First-principles data

Formula & Case & Method & Remark & Density of states within about 0.2 eV of the Fermi level [states/eV per atom] \\
\hline
Li$_{2}$GaPTe & slab model of the (110) surface, about 10 Å thick, orientation given in the ordered crystal's axes, with silver in place of the outermost lithium & DFT (PBE) & doubtful & 0.325 \\